Simulation summary

We ran r2SCAN+rVV10 on the reaction C6H5S* + H* → PhSH at a full inhibitor layer of benzenethiol (bound by PhSH + OH* → C6H5S* + H2O; 4.2 per nm²) on amorphous HfO2 with 6.7 OH per nm² (1.19 nm² cell) (remark: one patch of a glass that a learned potential made) and found that its Bader charge of the reacting Hf atom at the transition state is 2.56 e, its Bader charge of the reacting O atom at the transition state is -1.31 e, its Bader charge of the reacting H atom at the transition state is 0.38 e and its Bader charge of the reacting S atom at the transition state is -0.35 e.